Simulation summary

compound, symmetry, system, method, remark, result
the gas-phase dissociation Pd(allyl)(NH2)⁻ → Pd(NH2)⁻ + allyl, -, -, ωB97M-V//ωB97X-D3(BJ), not checked against measurements, ΔE_diss(0 K) 2.23 eV
clean Ru(0001), -, "tricarbonyl(trimethylenemethane)ruthenium adsorbed on a full inhibitor layer of butanal (bound by butanal → C4H7O* + ½ H2; 3.8 per nm²), less one molecule per cell,, 1.57 nm² supercell, gas pressure 10 Pa", transition-state theory on rev-vdW-DF2//r²SCAN+rVV10, not checked against measurements; with estimated vibrations, "log10(equilibrium coverage) of the molecularly adsorbed species at 250 °C, as a fraction of sites and with reactions neglected -11.1"
"InGaZnO4 (amorphous, low density, 5.53 g/cm³)", -, "In atom (neighbours O at 2.10, 2.11 and 2.11 Å; nearest metal Zn at 2.74 Å; 2.06 Å from the defect) with the most spin in its sphere at an O vacancy holding one H (charge 0; as H on metal; the missing O was bonded to 2 In, 1 Ga and 1 Zn; nearest metals Zn at 1.6 Å, In at 2.1 Å, In at 2.7 Å, Ga at 3.2 Å and Zn at 3.5 Å)", LAK on r²SCAN geometries, a learned potential made the glass; this form is never the stable one in HSE06, s-like net spin within the atom's PAW radius 0.169 electrons; atomic p spin population (PAW sphere) 0.109 electrons; local d spin magnetization in the PAW sphere -0.013 electrons
reaction Ti(CH3CH(CH3)O)2* → Ti(CH3CH(CH3)O)(CH3C(CH3)O)* + H* on Al-terminated γ-TiAl(110), -, -, RPBE//rev-vdW-DF2, this method puts whole depositions too far uphill; may include the slab's own magnetism, reaction energy with each species adsorbed separately 0.56 eV
bare TiN (100) substrate, -, "C atom (bonded to 3 H and N; one of 2 alike) of intact adsorbed 1,3-dimethylimidazol-2-ylidene, θ = 0.86 nm⁻²", r²SCAN ΔSCF on r²SCAN+rVV10 geometries, not checked against measurements, "initial-state part of the C 1s shift (relative to C bonded to 3 H and N in gaseous IMe, after adding the adsorbate-free surface's work function) 1.06 eV"
Si dangling bond with two Si and one O back bonds near the interface of Si(001) with a HfO2/SiO2 stack, -, "0.5 Å into the Si from interface 4, the lower (001) face of Si against SiO2, total charge 0, reaction: Si-H + H2S → Si-SH + H2", r²SCAN+rVV10, one path at one site in one model; not checked against measurements, barrier for the forward reaction 1.55 eV
cubic Y2O3, Ia-3, "Hf on Y's site, charge +1, on the Y site with 6 O at 2.25 to 2.33 Å, atom: Y with 6 O at 2.26 to 2.37 Å, 3.5 Å from the defect", r²SCAN ΔSCF, "such values missed their lab check, which had only other elements", Y 3d XPS chemical shift vs. the equivalent site in the defect-free crystal 0.37 eV; Y 3d core-level binding energy shift relative to the average over Y sites in the perfect crystal 0.45 eV; initial-state Y 3d binding-energy shift with respect to the corresponding site in the pristine crystal 0.37 eV; core-hole screening component of the yttrium 3d XPS chemical shift vs. the same crystallographic site in the defect-free crystal 0.00 eV
α-quartz SiO2, P3221, "B on Si's site next to a vacancy of O, net spin 0 μB at charge +1 and 1 μB at charge 0, in a metastable form at charge 0", HISS, from an extrapolated curve; such values missed their lab check, "E(q = 0, Req of q = +1) − E(q = 0, Req of q = 0) 3.93 eV"
wurtzite GaN with Sc on 8.33% of the cation sites, -, "(0001) film at -2% biaxial strain, one quasi-random Ga44Sc4N48 cell", PBEsol, not checked against measurements, "thickness-extensional coupling factor squared, k_t² 1.0 %"
amorphous hydrogenated silicon carbide (a-SiC:H) containing 42 at.% hydrogen (Si40C44H60 model), -, one H2O molecule, rev-vdW-DF2 on r²SCAN+rVV10 geometries, "not checked against measurements; the glass is a bond-switching model; in some cells a lower path may be missing, or what the saddle joins is unconfirmed, or the barrier is only a lower bound for its path", "activation energy for permeation, from the gas phase to the top of the easiest path through the glass (median of 5 cells) 1.05 eV; median of ETS − E_min for diffusion over 5 cells (TS: highest point of the easiest path through the glass, min: lowest-energy site) 1.52 eV"
gaseous AlHFCl, -, name: chlorofluorohydridoaluminium, CCSD(T)//ωB97X-D3(BJ), not checked against measurements, adiabatic electron affinity (EA_a) 0.72 eV; anion vertical electron detachment energy (VEDE) 1.79 eV
neutral I atom interacting with a neutral Hg atom in vacuum, -, "lowest electronic state found, head-on collision, vs. center-of-mass energy", scalar-relativistic PBE0, not checked against measurements, distance of closest approach r0 at E = 1 eV 2.213 Å; distance of closest approach r0 at E = 3 eV 2.065 Å; distance of closest approach r0 at E = 10 eV 1.834 Å; distance of closest approach r0 at E = 30 eV 1.581 Å; distance of closest approach r0 at E = 100 eV 1.293 Å; distance of closest approach r0 at E = 300 eV 1.042 Å
formation of SiBr3 and CH3Br from SiBr4 and CH3 via gas-phase abstraction, -, -, ωB97M-V//ωB97X-D3(BJ), -, "enthalpy of reaction at 298 K 77.7 kJ/mol; ΔrG(100 °C, 1 bar) 66.8 kJ/mol; ΔrG(200 °C, 1 bar) 64.1 kJ/mol; ΔrG(300 °C, 1 bar) 61.6 kJ/mol; ΔrG(400 °C, 1 bar) 59.2 kJ/mol"
"Al,F-codoped polar orthorhombic ZrO2 (Pca2₁) with Al on 3.12% of cation sites and F on 1.56% of anion sites", -, "unstressed, one Zr31AlO63F SQS, +P to −P along the lowest unconstrained path located, 32 f.u. switched", LDA, not checked against measurements, ferroelectric switching barrier 28.2 meV per formula unit
diamond cubic Si, Fd-3m, "Au(Si)-C(i) complex, charge -2, Cs symmetry, atom: the defect's C, with 3 Si as neighbours", r2SCAN, -, maximum eigenvalue of the atom's 3×3 on-site Hessian block (all other atoms frozen) 37.5 eV/Å²; second-largest eigenvalue of the single-atom Hessian (all other atoms frozen) 16.5 eV/Å²; lowest eigenvalue of the single-atom Hessian (all other atoms frozen) 4.19 eV/Å²
a-Al2O3 (7.2 OH/nm²), -, "reaction O-H* + WCl5 → O-WCl4* + HCl at a full inhibitor layer of aniline (bound by aniline + OH* → C6H6N* + H2O; 4.5 per nm²), less one molecule per cell,, 1.11 nm² supercell, gas pressure 10 Pa", transition-state theory on rev-vdW-DF2//r²SCAN+rVV10, "not checked against measurements; a surface atom is drawn up, over an unknown barrier; an unconfirmed saddle; one patch of a glass that a learned potential made; the slab has a lower form; with estimated vibrations", "log10 of the net turnover frequency in s⁻¹ at 250 °C, neglecting competing reactions -13.3; log10 of the net turnover frequency in s⁻¹ at 400 °C, neglecting competing reactions -10.5; log10 of the net turnover frequency in s⁻¹ at 550 °C, neglecting competing reactions -8.6"